HSE run on Pb2PoS (R-3m) (remark: without spin-orbit coupling) finished: calculated band gap = 0.7 eV
HSE run on aluminium oxide (C2/m) finished: calculated band gap = 6.9 eV; vs expt.: band gap 7.4 eV (θ)
r²SCAN run on HfScAuO5 (P2_1) finished: calculated band gap = 2.4 eV
r²SCAN run on K3MnGa2O10H4 (P1) finished: calculated band gap = 0.9 eV
r²SCAN run on Cu3W (Pbcm) finished: calculated band gap = 0.0 eV
r²SCAN+rVV10 run on Ge3Se4 (C2/m) finished: calculated band gap = 0.4 eV
r²SCAN run on Pt2RuFe (I4/mmm) finished: calculated band gap = 0.0 eV
r²SCAN run on ZnMnO2 (I-42d) finished: calculated band gap = 0.7 eV
HSE run on LiCu3Ga4S8 (P-4) finished: calculated band gap = 2.5 eV
r²SCAN run on Pd3Co3C (P31m) finished: calculated band gap = 0.0 eV
HSE run on Cs2HgO2 (I4/mmm) finished: calculated band gap = 3.5 eV
r²SCAN run on GaTi2Si (P4/mbm) finished: calculated band gap = 0.0 eV
DD-r²SCANH run on C2NF3 (Pnma) finished: calculated band gap = 13.3 eV
HSE run on Si3As2 (P6_3/mmc) finished: calculated band gap = 1.6 eV
r²SCAN run on GaPdMn2 (I4/mmm) finished: calculated band gap = 0.0 eV
r²SCAN run on Mg3B6C8 (C2/c) finished: calculated band gap = 1.1 eV
r²SCAN run on SrCd2O3 (P-3m1) finished: calculated band gap = 1.4 eV
r²SCAN+rVV10 run on Ge2SiS6 (Ccce) finished: calculated band gap = 1.6 eV
r²SCAN run on AgCaSrF5 (P2_12_12_1) finished: calculated band gap = 3.5 eV
r²SCAN+U run on NiLu2O4 (Pbca) finished: calculated band gap = 3.5 eV
HSE run on TiCrB3 (Cmcm) finished: calculated band gap = 0.0 eV
rev-vdW-DF2 run on (CH3F)2(Cl2) (C2/m) finished: calculated band gap = 2.9 eV
r²SCAN run on BiNaCs2 (Cmcm) finished: calculated band gap = 0.5 eV
HSE run on AlTlTe2 (I-42d) finished: calculated band gap = 2.3 eV